an isolated pair of neutral Sc and Ir atoms, lowest electronic state found, positive if the Ir end is positive by scalar-relativistic r2SCAN -> μ(R = 1.3 Å) -4.92 D, μ(R = 1.4 Å) -4.84 D, μ(R = 1.5 Å) -4.74 D, μ(R = 1.6 Å) -4.71 D, μ(R = 1.8 Å) -4.96 D